When orthorhombic Al₂B₅N₄As₃ [Imm2] (keeping the Al₂B₅N₄P₃ lattice) is calculated with GFN1-xTB (tight binding), the near-Fermi-level density of states (DOS, window half-width ≈ 0.4 eV) is 0.296 states/eV per atom. When monoclinic Y₂ScAlN₄ [C2/m] (+1% uniaxial strain parallel to [010]) is calculated with PET-MAD-S 1.6 (machine-learned potential), the average volume per atom is 12.3 Å³ per atom. When tetragonal Zn₂Cd₂SSe₃ [P-42₁m] is calculated with SevenNet-0+D3(BJ) (machine-learned potential), the polycrystalline shear modulus in the Voigt-Reuss-Hill approximation is 15.12 GPa, the modulus of elasticity (Hill average) is 41.79 GPa, the elastic constant C11 is 69.49 GPa, the elastic constant C12 is 53.24 GPa, the elastic constant C13 is 53.01 GPa and the elastic constant C33 is 75.86 GPa. We ran r²SCAN on tetragonal Ti₂VSn [P4₂/mmc] and found that its cell length a is 5.149 Å, its c-axis length is 5.212 Å, its calculated density is 6.378 g/cc and its mean nearest-neighbor separation is 2.651 Å. We ran MACE-MPA-0 (machine-learned potential) on Zr2PtPd [P21/m] and found that its polycrystalline shear modulus in the Voigt-Reuss-Hill approximation is 40.11 GPa, its modulus of elasticity (Hill average) is 109.3 GPa, its ν_VRH is 0.363, its longitudinal sound speed in the polycrystalline material is 4.235 km s⁻¹, its transverse elastic wave velocity in the polycrystal is 1.964 km s⁻¹ and its Debye temperature from elastic wave velocities is 245.4 K. When tetragonal LaCuAuSn₂ [I-4m2] is calculated with PET-OMAD-S (machine-learned potential), the formation energy from the elements is -0.51 eV/atom. We ran r²SCAN on tetragonal CdCu [P4/mmm] and found that its average volume per atom is 15.7 Å³ per atom. We ran HSE06+BSE on hexagonal KAs₄N₃O₆ [P6/mmm] and found that its E_B of the lowest-lying direct exciton is 1.294 eV, its reflectance at 589 nm is 11.36 % and its n(589 nm) is 2.017. When Bi6S2Te7 [C2/m] (-4.5% biaxial strain in the (100) plane, other dimensions held) is calculated with GW (G₀W₀@r2SCAN), the calculated band gap is 0.51 eV. When tetragonal Mn₂IrCo₂PtAl₂ [P-4m2] is calculated with r²SCAN, the formation energy from the elements is -0.66 eV/atom. We ran r2SCANh on trigonal RbLiGeF₆ [P312] and found that its calculated smallest direct gap is 8.444 eV. When Pb7STe6 [C2/m] (+1% biaxial strain in the (001) plane) is calculated with GGA-PBEsol (remark: doubtful), the directionally averaged hole effective mass (harmonic mean) is 0.108 mₑ.